Calculations on the C_i defect in m-HfO2 (μ_tot(q = -1) = 1 μB, μ_tot(q = -2) = 0 μB, q = -1 in a metastable atomic configuration) with r2SCAN (remark: one charge is never the lowest (negative U); the host also self-traps holes; such energies were too low in their lab check) yield a vertical emission energy if radiative (hole capture at charge -2) of 1.60 eV and a vertical photoionization energy (hole release from charge -1) of 3.75 eV.